BiAs$_{3}$Sb$_{4}$Se$_{6}$Te$_{6}$ in Pm
functional: r²SCAN+rVV10
remark: doubtful: it includes the strain energy of another functional's geometry
formation energy from the elements: -0.14 eV/atom

ordered MoS$_{1.5}$Se$_{0.5}$ in P2$_{1}$/m
functional: optB88-vdW
formation energy from the elements: -0.96 eV/atom

CsSeO$_{4}$ in I4$_{1}$/amd
functional: r²SCAN
formation energy from the elements: -0.88 eV/atom

MnCaSi in P4/nmm
functional: DFT-LDA
remark: doubtful: it includes the strain energy of another functional's geometry
formation energy from the elements: -0.32 eV/atom

InGaSeTe in Cm
functional: PBE+D3(BJ)
formation energy from the elements: -0.38 eV/atom

Al6P3SbAs2 in C2
functional: GGA-PBE
formation energy from the elements: -0.47 eV/atom

ordered Si$_{2.25}$Ge$_{0.75}$N$_{4}$ in P1
functional: r²SCAN+D3(BJ)
remark: doubtful: it includes the strain energy of another functional's geometry
formation energy from the elements: -1.00 eV/atom

Zn3CdS4 in P-43m
functional: MACE-MPA-0 (machine-learned potential)
formation energy from the elements: -0.76 eV/atom

thortveitite (Sc2Si2O7) in C2/m
functional: GGA-PBEsol
formation energy from the elements: -3.27 eV/atom

La$_{2}$Be$_{3}$As$_{3}$P in Amm2
functional: AM05
remark: doubtful: it includes the strain energy of another functional's geometry
formation energy from the elements: -0.55 eV/atom

PtZrSi$_{2}$ in Pmc2$_{1}$
functional: PET-OMat-S (machine-learned potential)
remark: doubtful: it relaxed to a cell whose proportions differ from the given one's by over 8%
formation energy from the elements: -0.60 eV/atom

GeC$_{3}$Si$_{12}$ in R3
functional: GGA-PBE
formation energy from the elements: 0.34 eV/atom

SrBa$_{2}$Si$_{6}$ in C2/m
functional: GGA-PBEsol
formation energy from the elements: -0.43 eV/atom

Ba3Sr3GaBiO2 in P-4m2
functional: r²SCAN
formation energy from the elements: -1.54 eV/atom

AlAg in R$\bar{3}$m
functional: PET-OMAD-S (machine-learned potential)
formation energy from the elements: -0.10 eV/atom

NiFe$_{4}$ in Fmmm
functional: PET-OMat-S (machine-learned potential)
formation energy from the elements: 0.00 eV/atom